{"formula": "Y2AgAu3", "sg": "P-3m1", "xc": "r²SCAN", "states at Fermi level with spin-orbit coupling [per eV per atom]": 0.54}
{"formula": "Al12 Au7 Ca2", "sg": "P-3, trigonal", "xc": "r²SCAN", "absorption of a small sphere in water (400 to 700 nm) [μm²/μm³]": 15, "absorption of a small sphere in water (700 to 1350 nm) [μm²/μm³]": 4.5}
{"formula": "Cu1 F4 Ni1", "sg": "P2_1/c, monoclinic", "xc": "r2SCAN+U", "quadrupole coupling size (Ni) [MHz]": 2.91, "highest NQR line (Ni) [MHz]": 1.53}
{"formula": "Au1 C2 Zn1 Zr4", "sg": "P-6m2, hexagonal", "xc": "r²SCAN", "resistivity times mean free path along worst axis [×10⁻¹⁶ Ω m²]": 45.9}
{"formula": "ferroelectric RbH2PO4", "xc": "r²SCAN", "hole mass (along b) [m_e]": 7.8, "hole mass (along c) [m_e]": 11, "hole mass (along a) [m_e]": 42}
{"formula": "Cu1 Pd1 Y1 Zn1", "sg": "R3m, rhombohedral", "xc": "r²SCAN", "resistivity times mean free path along worst axis [×10⁻¹⁶ Ω m²]": 18.8}
{"formula": "LaSb", "sg": "P4/mmm", "xc": "r2SCAN+rVV10", "resistivity times mean free path along worst axis [×10⁻¹⁶ Ω m²]": 55.8}
{"formula": "Cu1 Zn5", "sg": "Pmma, orthorhombic", "xc": "r²SCAN", "electrons per atom (filled shells, Cu 3d)": 9.8, "band centre from the Fermi level (filled shells, Cu 3d) [eV]": -3.46, "electrons per atom (filled shells, Zn 3d)": 10, "band centre from the Fermi level (filled shells, Zn 3d) [eV]": -8.06}
{"formula": "La2 Ni2 Sr1", "sg": "P4/mbm, tetragonal", "xc": "r²SCAN", "electrons per atom (filled shells, La 5d)": 2.5, "band centre from the Fermi level (filled shells, La 5d) [eV]": -1.67, "electrons per atom (filled shells, La 4f)": 0.2, "band centre from the Fermi level (filled shells, La 4f) [eV]": -1.40, "electrons per atom (filled shells, Ni 3d)": 8.9, "band centre from the Fermi level (filled shells, Ni 3d) [eV]": -1.62}
{"formula": "LiEuSiO4", "sg": "P21/c", "xc": "r2SCAN shifted to the HSE06 gap", "refractive index at 589 nm (along b)": 1.71, "refractive index at 589 nm (at 25° from c)": 1.76, "refractive index at 589 nm (at 48° from a)": 1.78}
{"formula": "C8H5Mn2NO8", "sg": "P-1, triclinic", "xc": "r2SCAN+rVV10", "elastic constant (C45) [GPa]": -0.7, "elastic constant (C46) [GPa]": 6.7, "elastic constant (C56) [GPa]": 0.2}
{"formula": "Cl8 In2 Sr1 U1", "sg": "Pmmm, orthorhombic", "xc": "r2SCAN+rVV10 shifted to the HSE06 gap", "refractive index at 589 nm (along a)": 1.97, "refractive index at 589 nm (along b)": 2.28, "refractive index at 589 nm (along c)": 1.86}